r²SCAN gives Sc₂TeS₂ (space group Cc) a density of 3.940 g/cm³, a mean distance to the nearest neighbour of 2.576 Å, a lattice constant a of 6.610 Å, a lattice constant b of 11.55 Å, a lattice constant c of 6.567 Å and a β of the conventional cell of 108.8 °. r²SCAN gives CdLaSn (space group P6₃/mmc) a density of 7.304 g/cm³, a mean distance to the nearest neighbour of 3.046 Å, a lattice constant a of 4.901 Å, a lattice constant c of 8.087 Å and a mean distance from the Cd site to its 3 nearest neighbours of 2.830 Å. r²SCAN predicts that Ta4Cr (space group R-3m) has a density of 15.40 g/cm³, a mean distance to the nearest neighbour of 2.721 Å, a lattice constant a of 4.553 Å, a lattice constant c of 13.98 Å and a mean distance from the Ta site to its first shell of neighbours of 2.905 Å. r²SCAN predicts that Ag₃Zn (space group P6₃/mmc) has a density of 9.813 g/cm³, a mean distance to the nearest neighbour of 2.830 Å, a lattice constant a of 5.722 Å, a lattice constant c of 4.643 Å and a mean distance from the Ag site to its 12 nearest neighbours of 2.857 Å. r²SCAN gives HfZr5C3N3 (space group P3m1) a density of 7.891 g/cm³, a mean distance to the nearest neighbour of 2.288 Å, a lattice constant a of 3.230 Å, a lattice constant c of 16.60 Å and a mean distance from the Zr site to its 6 nearest neighbours of 2.323 Å. r²SCAN gives NbCu₅ (space group Cmmm) a density of 8.956 g/cm³, a mean distance to the nearest neighbour of 2.519 Å, a lattice constant a of 4.323 Å, a lattice constant b of 8.109 Å, a lattice constant c of 4.344 Å and a mean distance from the Cu site to its 12 nearest neighbours of 2.662 Å. r²SCAN predicts that Au₄Cd₂Sn₃BiSb₂ (space group I-42m) has a density of 10.02 g/cm³, a mean distance to the nearest neighbour of 2.867 Å, a lattice constant a of 6.706 Å, a lattice constant c of 13.43 Å and a mean distance from the Cd site to its 4 nearest neighbours of 2.854 Å. HSE06+D3 predicts that ZrW₂O₈ (space group P-3m1) has a density of 5.261 g/cm³, a mean distance to the nearest neighbour of 1.792 Å, a lattice constant a of 5.882 Å, a lattice constant c of 6.184 Å and a mean distance from the Zr site to its 6 nearest neighbours of 2.073 Å. Experimentally, ZrW2O8 (P213) has a density of 5.072 g/cm³. r²SCAN predicts that Nb₂BP (space group P6₃/mmc) has a density of 6.665 g/cm³, a mean distance to the nearest neighbour of 2.361 Å, a lattice constant a of 3.348 Å, a lattice constant c of 11.68 Å and a mean distance from the P site to its 6 nearest neighbours of 2.567 Å. r²SCAN predicts that Ti2SiN (space group R-3m) has a density of 4.574 g/cm³, a mean distance to the nearest neighbour of 2.233 Å, a lattice constant a of 2.980 Å, a lattice constant c of 19.52 Å and a mean distance from the Si site to its 12 nearest neighbours of 2.846 Å. GGA-PBEsol gives Y₂Lu₂O (space group P4/mmm) a density of 8.116 g/cm³, a mean distance to the nearest neighbour of 2.573 Å, a lattice constant a of 4.936 Å, a lattice constant c of 4.567 Å and a mean distance from the Lu site to its first shell of neighbours of 3.245 Å. HSE06+D3 gives ZrCl4 (space group I-42m) a density of 2.209 g/cm³, a mean distance to the nearest neighbour of 2.317 Å, a lattice constant a of 5.645 Å, a lattice constant c of 11.00 Å and a mean distance from the Zr site to its 4 nearest neighbours of 2.317 Å. In experiments on ZrCl4 (monoclinic, P2/c), the density is 2.803 g/cm³ (288 K). r²SCAN gives ZnCdHgSe₂Te (space group Cm) a density of 6.384 g/cm³, a mean distance to the nearest neighbour of 2.591 Å, a lattice constant a of 22.56 Å, a lattice constant b of 4.310 Å, a lattice constant c of 7.516 Å and a β of the conventional cell of 109.1 °. r²SCAN predicts that TiRhSi (space group Pnma) has a density of 6.899 g/cm³, a mean distance to the nearest neighbour of 2.479 Å, a lattice constant a of 6.260 Å, a lattice constant b of 3.807 Å, a lattice constant c of 7.226 Å and a mean distance from the Rh site to its 12 nearest neighbours of 2.718 Å. r²SCAN gives NiCuIn₄ (space group P4/mmm) a density of 8.017 g/cm³, a mean distance to the nearest neighbour of 2.682 Å, a lattice constant a of 4.406 Å, a lattice constant c of 6.203 Å and a mean distance from the Cu site to its 8 nearest neighbours of 2.712 Å. r²SCAN gives ordered Sn₀.₄Ge₀.₆ (space group R3m) a density of 5.471 g/cm³, a mean distance to the nearest neighbour of 2.558 Å, a lattice constant a of 4.276 Å, a lattice constant c of 52.37 Å and a mean distance from Ge to its 4 nearest neighbours of 2.591 Å. r²SCAN gives Hg₆BeS₂Se₅ (space group R3m) a density of 7.423 g/cm³, a mean distance to the nearest neighbour of 2.522 Å, a lattice constant a of 4.204 Å, a lattice constant c of 73.29 Å and a mean distance from the Be site to its 4 nearest neighbours of 2.419 Å. r²SCAN predicts that LuIr2B2N (space group I4/mmm) has a density of 13.64 g/cm³, a mean distance to the nearest neighbour of 1.899 Å and a mean distance from Lu to its 4 nearest neighbours of 2.686 Å. GGA-PBEsol gives Ra₂YPO₆ (space group Fm-3m) a density of 8.388 g/cm³, a mean distance to the nearest neighbour of 2.039 Å, a lattice constant a of 8.087 Å and a mean distance from the P site to its 6 nearest neighbours of 1.767 Å. r²SCAN predicts that Al₆AsPS₄ (space group C2/m) has a density of 3.201 g/cm³, a mean distance to the nearest neighbour of 2.505 Å, a lattice constant a of 18.90 Å, a lattice constant b of 3.650 Å, a lattice constant c of 6.319 Å and a β of the conventional cell of 109.5 °. r²SCAN predicts that LiMgTlO3 (space group Imm2) has a density of 7.062 g/cm³, a mean distance to the nearest neighbour of 2.095 Å, a lattice constant a of 3.185 Å, a lattice constant b of 4.263 Å, a lattice constant c of 9.824 Å and a mean distance from the Tl site to its 6 nearest neighbours of 2.280 Å. r²SCAN gives ScInN (space group R-3m) a density of 4.920 g/cm³, a mean distance to the nearest neighbour of 2.465 Å, a lattice constant a of 3.581 Å, a lattice constant c of 31.70 Å and a mean distance from the N site to its 4 nearest neighbours of 2.096 Å. r²SCAN gives LiCa₂NS (space group P4/mmm) a density of 2.504 g/cm³, a mean distance to the nearest neighbour of 2.347 Å, a lattice constant a of 4.757 Å, a lattice constant c of 3.903 Å and a mean distance from the S site to its 12 nearest neighbours of 3.172 Å. GGA-PBEsol predicts that RbLi₂Sb (space group Amm2) has a density of 3.020 g/cm³, a mean distance to the nearest neighbour of 2.831 Å, a lattice constant a of 6.240 Å, a lattice constant b of 4.745 Å, a lattice constant c of 8.212 Å and a mean distance from the Rb site to its 2 nearest neighbours of 3.120 Å. r²SCAN gives Na₃InI₅Cl (space group P1) a density of 3.943 g/cm³, a mean distance to the nearest neighbour of 2.836 Å, a lattice constant a of 7.747 Å, a lattice constant b of 7.846 Å, a lattice constant c of 7.968 Å and a mean distance from Cl to its 4 nearest neighbours of 2.772 Å. r2SCAN+D3(BJ) gives HfRe₃S₆Te₂ (space group P3m1) a density of 7.987 g/cm³, a mean distance to the nearest neighbour of 2.476 Å, a lattice constant a of 3.395 Å and a mean distance from the Re site to its 6 nearest neighbours of 2.497 Å. r²SCAN predicts that InBAl₃N₅ (space group R3m) has a density of 4.374 g/cm³, a mean distance to the nearest neighbour of 1.804 Å, a lattice constant a of 3.083 Å, a lattice constant c of 38.27 Å and a mean distance from the B site to its 4 nearest neighbours of 1.767 Å. r²SCAN predicts that ordered CuZn₀.₅Cd₀.₅VO₄ (space group C2/m) has a density of 5.434 g/cm³, a mean distance to the nearest neighbour of 1.818 Å, a lattice constant a of 8.790 Å, a lattice constant b of 5.804 Å, a lattice constant c of 6.407 Å and a β of the conventional cell of 90.34 °. r²SCAN gives ScRhCuSi (space group F-43m) a density of 7.015 g/cm³, a mean distance to the nearest neighbour of 2.640 Å, a lattice constant a of 6.098 Å and a mean distance from the Si site to its 8 nearest neighbours of 2.640 Å. r²SCAN predicts that Ba₂H₂BrCl₃ (space group Pm) has a density of 3.679 g/cm³, a mean distance to the nearest neighbour of 2.481 Å, a lattice constant a of 5.243 Å, a lattice constant b of 5.333 Å, a lattice constant c of 7.473 Å and a β of the conventional cell of 90.70 °. r²SCAN gives BaSrPdZn (space group R3m) a density of 4.615 g/cm³, a mean distance to the nearest neighbour of 2.958 Å, a lattice constant a of 4.495 Å, a lattice constant c of 24.47 Å and a mean distance from the Zn site to its 3 nearest neighbours of 2.595 Å. GGA-PBEsol gives Zr₂PtPdGe₂ (space group P-6m2) a density of 10.33 g/cm³, a mean distance to the nearest neighbour of 2.670 Å, a lattice constant a of 4.383 Å, a lattice constant c of 6.077 Å and a mean distance from the Ge site to its 3 nearest neighbours of 2.530 Å.